Within LC-ωPBE-D3(BJ)/SMD//B3LYP-D4 with no outer waters and a literature proton hydration energy, H⁺ release from aqueous [CuO(H₂O)₄]⁺ with elimination of H₂O to form dissolved [Cu(OH)₃(H₂O)] (remark: the same calculation in ωB97M-V/SMD missed its lab check; the method's mean absolute error on like measurements is 4.1 log units) is found to have a pK_a at 25 °C of 3.3.

the aqueous equilibrium [GeF(OH)3(H2O)] ⇌ [GeF(OH)4]⁻ + H⁺ was studied in r²SCAN-D4/SMD//B3LYP-D4 with no outer waters and a literature proton hydration energy (remark: the same calculation in ωB97M-V/SMD missed its lab check; the method's mean absolute error on like measurements is 4.0 log units), where its pK_a at 25 °C equals 4.1.

Within PBE0-D3(BJ)/SMD//B3LYP-D4 with no outer waters and a literature proton hydration energy, the acid ionization [WF₅(OH)](aq) ⇌ H⁺(aq) + [WOF₅]⁻(aq) (remark: the same calculation in ωB97M-V/SMD missed its lab check; the method's mean absolute error on like measurements is 4.1 log units) is found to have a pK_a at 25 °C of -15.7.

the dissociation of aqueous C₃H₈NO₂⁺ into H⁺ and C₃H₇NO₂ (ligand, in any protonation state: β-alaninate) was studied in ωB97M-V/C-PCM//B3LYP-D4 with no outer waters and a literature proton hydration energy (remark: the same calculation in ωB97M-V/SMD missed its lab check), where its pK_a at 25 °C equals 4.2.

the aqueous equilibrium [Cd(NH2OH)(H2O)5]²⁺ ⇌ [Cd(NH2OH)(OH)(H2O)4]⁺ + H⁺ (ligand, in any protonation state: hydroxylamine) was studied in ωB97M-V/SMD//B3LYP-D4 with no outer waters and a literature proton hydration energy (remark: this method missed its lab check; the method's mean absolute error on like measurements is 4.1 log units), where its pK_a at 25 °C equals 6.4 and its standard free energy of reaction (ΔG°_r, 25 °C) equals 36.4 kJ/mol.

Within ωB97M-V/SMD//B3LYP-D4 with no outer waters and a literature proton hydration energy, the aqueous equilibrium [Fe(C2H7O7P2)(H2O)4]²⁺ + H2O ⇌ [Fe(C2H7O7P2)(OH)(H2O)4]⁺ + H⁺ (ligand, in any protonation state: 1-hydroxyethane-1,1-diphosphonate) (remark: this method missed its lab check; the method's mean absolute error on like measurements is 4.1 log units) is found to have a pK_a at 25 °C of -4.5 and a standard free energy of reaction (ΔG°_r, 25 °C) of -25.6 kJ/mol.

Within PBE0-D3(BJ)/SMD//B3LYP-D4 with no outer waters and a literature proton hydration energy, the acid ionization [Ta(C₂O₄)(OH)₃(H₂O)](aq) ⇌ H⁺(aq) + [Ta(C₂O₄)(OH)₄]⁻(aq) (ligand, in any protonation state: oxalate) (remark: the same calculation in ωB97M-V/SMD missed its lab check; the method's mean absolute error on like measurements is 4.1 log units) is found to have a pK_a at 25 °C of 2.1.

Within ωB97M-V/C-PCM//B3LYP-D4 with no outer waters and a literature proton hydration energy, the acid dissociation [Cd(C₆H₅N₃)(H₂O)₅]²⁺ ⇌ [Cd(C₆H₄N₃)(H₂O)₅]⁺ + H⁺ in water (ligand, in any protonation state: benzotriazole) (remark: the same calculation in ωB97M-V/SMD missed its lab check) is found to have a pK_a at 25 °C of 2.5.

Within ωB97M-V/SMD//B3LYP-D4 with no outer waters and a literature proton hydration energy, the acid ionization [RuO₂F(OH)(H₂O)](aq) ⇌ H⁺(aq) + [RuO₂F(OH)₂]⁻(aq) (remark: this method missed its lab check; the method's mean absolute error on like measurements is 4.1 log units; a closed shell was kept, though an open one is lower) is found to have a pK_a at 25 °C of -0.2 and a standard free energy of reaction (ΔG°_r, 25 °C) of -1.1 kJ/mol.

Within r²SCAN-D4/SMD//B3LYP-D4 with no outer waters and a literature proton hydration energy, the aqueous equilibrium C6H22N4⁴⁺ ⇌ C6H21N4³⁺ + H⁺ (ligand, in any protonation state: triethylenetetramine) (remark: the same calculation in ωB97M-V/SMD missed its lab check; the method's mean absolute error on like measurements is 3.4 log units) is found to have a pK_a at 25 °C of 0.9.

Within ωB97M-V/SMD//B3LYP-D4 with no outer waters and a literature proton hydration energy, the formation of [SbOF(OH)₄]²⁻(aq) and H⁺(aq) from [SbF(OH)₅]⁻(aq) (remark: this method missed its lab check; the method's mean absolute error on like measurements is 4.1 log units) is found to have a pK_a at 25 °C of 19.8 and a standard free energy of reaction (ΔG°_r, 25 °C) of 113.1 kJ/mol.

the dissociation of aqueous C₆H₁₀NO₆⁺ into H⁺ and C₆H₉NO₆ (ligand, in any protonation state: nitrilotriacetate) was studied in ωB97M-V/C-PCM//B3LYP-D4 with no outer waters and a literature proton hydration energy (remark: the same calculation in ωB97M-V/SMD missed its lab check), where its pK_a at 25 °C equals -0.7.

[In(C₂H₆O₇P₂)(H₂O)₄]⁺(aq) = [In(C₂H₆O₇P₂)(OH)(H₂O)₃](aq) + H⁺(aq) (ligand, in any protonation state: 1-hydroxyethane-1,1-diphosphonate) was studied in r²SCAN-D4/SMD//B3LYP-D4 with no outer waters and a literature proton hydration energy (remark: the same calculation in ωB97M-V/SMD missed its lab check; the method's mean absolute error on like measurements is 4.0 log units), where its pK_a at 25 °C equals 1.9.

Within ωB97M-V/SMD//B3LYP-D4 with 12 explicit outer waters, the aqueous equilibrium C10H13N2O8³⁻ ⇌ C10H12N2O8⁴⁻ + H⁺ (ligand, in any protonation state: ethylenediaminetetraacetate) (remark: the method's mean absolute error on like measurements is 1.1 log units) is found to have a pK_a at 25 °C of 17.3 and a standard free energy of reaction (ΔG°_r, 25 °C) of 98.9 kJ/mol.

Within ωB97M-V/SMD//B3LYP-D4 with 12 explicit outer waters, the aqueous equilibrium [CrO3(OH)]⁻ ⇌ [CrO4]²⁻ + H⁺ (remark: this method missed its lab check; the method's mean absolute error on like measurements is 1.6 log units) is found to have a pK_a at 25 °C of 5.1 and a standard free energy of reaction (ΔG°_r, 25 °C) of 29.0 kJ/mol.

the formation of [Co(C₆H₅O₇)(OH)(H₂O)₂]²⁻(aq) and H⁺(aq) from [Co(C₆H₅O₇)(H₂O)₃]⁻(aq) (ligand, in any protonation state: citrate) was studied in r²SCAN-D4/SMD//B3LYP-D4 with no outer waters and a literature proton hydration energy (remark: the same calculation in ωB97M-V/SMD missed its lab check; the method's mean absolute error on like measurements is 4.0 log units), where its pK_a at 25 °C equals 13.8.